BEEF-vdW on rescaled rev-vdW-DF2 geometries run on one Ga atom filling a single Mo vacancy 1.5 Å beneath the Si-terminated (110) facet of Mo3Si, Ga shifts off the site during geometry optimization (remark: the same calculation in rev-vdW-DF2 missed its lab check on pure metals) finished: formation energy of substitutional Ga at the Mo site relative to GaH3(g) − 3/2 H2(g) and Mo(s) = -0.66 eV, energy of segregation from the corresponding site 4.1 Å deep to this site (negative if favorable) = -0.81 eV
BEEF-vdW on rescaled rev-vdW-DF2 geometries run on substitutional Ta impurity at a lattice site 4.4 Å beneath the (111) surface of Ir (remark: the same calculation in rev-vdW-DF2 missed its lab check on pure metals) finished: E_sub (Ta replacing Ir, solid Ta and Ir as references) = -2.22 eV
r²SCAN+rVV10 on rescaled rev-vdW-DF2 geometries run on substitutional I impurity at a lattice site 4.2 Å beneath the (0001) surface of Ru (remark: the same calculation in rev-vdW-DF2 missed its lab check on pure metals) finished: substitutional formation energy E_f (μ_I from gaseous HI minus 1/2 H2, μ_Ru from bulk solid Ru) = 3.89 eV
BEEF-vdW on rescaled rev-vdW-DF2 geometries run on Mo in place of one Cu atom 5.4 Å below the Cu(100) surface (remark: the same calculation in rev-vdW-DF2 missed its lab check on pure metals) finished: E_sub (Mo replacing Cu, solid Mo and Cu as references) = 1.74 eV